reaction NH* + O* → OH* + N* on Mo(111) by RPBE//rev-vdW-DF2 => ETS − EIS, with the reactants adsorbed separately as the initial state 0.45 eV
reaction Ru(dmpd)* + H* → Ru* + Hdmpd* on Ru(10-15), Hdmpd: 2,4-dimethyl-1,3-pentadiene, dmpd: 2,4-dimethylpentadienyl by optB88-vdW//rev-vdW-DF2 (remark: the same calculation in rev-vdW-DF2 missed its lab check; the saddle is only one stage's, and another may be higher; DFT didn't follow the whole path) => ETS − EIS, with the reactants adsorbed separately as the initial state 1.32 eV